Formula, Symmetry, Theory, Calculated band gap [eV]
elpasolite Cs2NaLaCl6, Fm-3m, PBE0@PBE, 7.28